We ran DFT-PBE on the (111) face of auricupride (AuCu$_3$) (4.4 Å film) (remark: doubtful) and found that its density of states within about 0.2 eV of the Fermi level is 0.330 states/eV per atom. We ran PW91 on the (110) surface of CrSi2 (I4/mmm) (6.5 Å film) (remark: doubtful) and found that its density of states within about 0.2 eV of the Fermi level is 0.911 states/eV per atom. We ran PBE+D3(BJ) on Sn3MgO4 (Amm2) and found that its electron effective mass is 0.32 m_e. When Sn3S5Se (Cm) is calculated with DFT (LDA) (remark: doubtful: it includes the strain energy of another functional's geometry), the formation energy is -0.48 eV/atom. We ran TPSS on Cd replacing Bi in Ag$_3$Bi (Pm-3m, no. 221) (1 in 8) (remark: doubtful: it includes the strain energy of another functional's geometry) and found that its substitution energy is -0.47 eV. We ran DFT (r2SCAN) on the AlB2-type CaGa$_2$(11-20) surface (P6/mmm, no. 191) (4.3 Å film) and found that its work function is 3.46 eV. We ran rev-vdW-DF2 on Sb replacing Se (next to 3 W) in WTaSe$_2$Te$_2$ (P3m1, no. 156) (1 in 8) and found that its substitution energy is 1.71 eV. We ran DFT-PBEsol on neutral antisite Y on the K sublattice in KYOS (Pmm2, no. 25) (32-atom cell) (remark: doubtful) and found that its net spin moment of the cell is 1.926 μB and its largest spin moment on one atom is 0.355 μB. We ran DFT-PBEsol on InGaAsP (Pmn21) and found that its highest zone-centre vibration of the computed cell is 349.1 cm⁻¹. We ran DFT-PBE on the NiAgIn$_4$(100) surface (I422, no. 97) (13.6 Å film) and found that its surface energy is 0.51 J/m2. When In replacing Zn (site 5 of 6) in Zn$_6$S$_5$Se (P3m1, no. 156) (1 in 18) is calculated with DFT-PBEsol, the lattice constant a is 3.846 Å, the lattice constant c is 18.97 Å, the mean distance from the doped site to its 4 nearest neighbours is 2.628 Å and the change in volume per atom is 2.700 %. When the Na$_4$OBr$_2$(001) surface (I4/mmm, no. 139) (14.5 Å film) is calculated with DFT (LDA), the ionization potential is 4.49 eV. When a neutral Ga vacancy defect in GaP (gallium monophosphide) (32-atom cell, Ga-rich) is calculated with DFT-PBEsol, the formation energy is 4.39 eV. We ran DFT-PBEsol on the (100) surface of Zn5Se3Te2 (Imm2) (6.2 Å film) and found that its surface energy is 0.39 J/m2. We ran rVV10 on MoSeTe (Pmn2$_1$, no. 31) (remark: without LO-TO splitting) and found that its highest zone-center phonon is 295 cm-1. When monoclinic Na₄MgCdCl₈ (sodium magnesium cadmium chloride) (P2/m, No. 10) is calculated with SevenNet-l3i5 (machine-learned potential), the bulk modulus is 24 GPa.